Simulation summary

| formula | space group | system | method | result |
|---|---|---|---|---|
| Sr3CaS3O | P4/mmm | - | hybrid DFT (HSE06) | maximum zone-centre phonon frequency ω$_{max}$ of the modelled cell 269.9 cm-1 |
| CsNaC2 | Pmmn | - | DFT (r2SCAN) | maximum zone-centre phonon frequency ω$_{max}$ of the modelled cell 1883 cm-1 |
| tetragonal K$_2$AsOF$_5$ | #107 | - | r2SCAN+D4 | maximum zone-centre phonon frequency ω$_{max}$ of the modelled cell 876.0 cm-1 |
| RbKCaSnO4 | P2/m | - | DFT (r2SCAN) | maximum zone-centre phonon frequency ω$_{max}$ of the modelled cell 533.1 cm-1; mixing enthalpy with respect to P2/m K$_2$CaSnO$_4$ and P2/m Rb$_2$CaSnO$_4$ -12.95 meV/atom |
| Sr2Ag2AsPO8 | Amm2 | - | MACE-MPA-0 (machine-learned potential) | maximum zone-centre phonon frequency ω$_{max}$ of the modelled cell 947.6 cm-1 |
| monoclinic SrMg$_4$S$_3$O$_2$ | #8 | - | DFT (r2SCAN) | maximum zone-centre phonon frequency ω$_{max}$ of the modelled cell 511.2 cm-1 |
| monoclinic Cs$_5$HBr$_3$F | #8 | - | DFT (r2SCAN) | maximum zone-centre phonon frequency ω$_{max}$ of the modelled cell 516.6 cm-1; mixing enthalpy with respect to C2/m Cs$_5$HF$_4$ and C2/m Cs$_5$HBr$_4$ 27.78 meV/atom |
| rhombohedral FeCN$_2$ | #166 | with the lattice vectors of MnCN$_2$ | PET-OMat-S (machine-learned potential) | maximum zone-centre phonon frequency ω$_{max}$ of the modelled cell 1997 cm-1 |